First-principles data

[ωB97X-D3(BJ)] gaseous RhH(CH2CHCH2)(SiH3)(CO): permanent electric dipole moment (μ) = 2.32 D
[PBE0-D3(BJ)] gaseous Al(N(CH3)2)2(acac), acac: acetylacetonate: μD = 4.83 D, energy of the highest occupied molecular orbital (HOMO) = -5.34 eV, calculated frontier orbital energy gap = 3.42 eV, zero-point energy, E_ZPE = 730.4 kJ/mol, S°(298 K) = 567 J/(mol K)
[ωB97X-V] gaseous MoO(NHSi(NH2)3)(OH)Br2: permanent electric dipole moment (μ) = 7.82 D
[PBE0-D3(BJ)] gaseous GaCl2(OtBu): magnitude of the dipole moment = 2.40 D, HOMO eigenvalue = -8.42 eV, calculated E_LUMO − E_HOMO = 6.89 eV, E_ZPVE = 337.3 kJ/mol, S°(298 K) = 438 J/(mol K), harmonic frequency of the mode with the highest IR intensity = 998 cm-1
[PBE0-D3(BJ)] gaseous B(hmds)3, hmds: bis(trimethylsilyl)amido: magnitude of the dipole moment = 0.00 D, HOMO eigenvalue = -6.95 eV, calculated E_LUMO − E_HOMO = 6.64 eV, E_ZPVE = 1835.4 kJ/mol, S°(298 K) = 1031 J/(mol K), harmonic frequency of the mode with the highest IR intensity = 1184 cm-1
[ωB97M-V without VV10//ωB97X-D3(BJ)] gaseous In(C5Me5)Me, name: methyl(pentamethylcyclopentadienyl)indium: magnitude of the dipole moment = 0.34 D
[PBE0-D3(BJ)] gaseous Pt(MeCp)2: magnitude of the dipole moment = 0.00 D, HOMO eigenvalue = -4.99 eV, calculated E_LUMO − E_HOMO = 3.54 eV, E_ZPVE = 583.2 kJ/mol, S°(298 K) = 476 J/(mol K), harmonic frequency of the mode with the highest IR intensity = 3036 cm-1
[ωB97M-V without VV10//ωB97X-D3(BJ)] gaseous ScCp2, name: bis(cyclopentadienyl)scandium: magnitude of the dipole moment = 0.31 D
[PBE0-D3(BJ)] gaseous GeCl4(OMe2): magnitude of the dipole moment = 1.82 D, HOMO eigenvalue = -7.68 eV, calculated E_LUMO − E_HOMO = 5.32 eV, E_ZPVE = 227.5 kJ/mol, S°(298 K) = 487 J/(mol K), harmonic frequency of the mode with the highest IR intensity = 456 cm-1
[scalar-relativistic r2SCAN] two-atom system of uncharged Ar and Cd in free space, lowest state identified, negative values mean the cadmium end is negative: electric dipole moment μ(r = 0.25 Å) = -0.36 D, electric dipole moment μ(r = 0.3 Å) = -1.59 D, electric dipole moment μ(r = 0.35 Å) = -2.28 D, electric dipole moment μ(r = 0.4 Å) = -3.90 D, electric dipole moment μ(r = 0.5 Å) = -3.01 D, electric dipole moment μ(r = 0.6 Å) = -3.28 D
[ωB97M-V without VV10//ωB97X-D3(BJ)] gaseous Ge(OMe)3, name: trimethoxogermanium: magnitude of the dipole moment = 0.72 D
[scalar-relativistic r2SCAN] an isolated pair of neutral In and Sb atoms, lowest electronic state found, positive if the Sb end is positive: electric dipole moment μ(r = 1.4 Å) = -0.77 D, electric dipole moment μ(r = 1.5 Å) = -1.05 D, electric dipole moment μ(r = 1.6 Å) = -1.31 D, electric dipole moment μ(r = 1.8 Å) = -1.80 D, electric dipole moment μ(r = 2 Å) = -2.23 D, electric dipole moment μ(r = 2.2 Å) = -1.08 D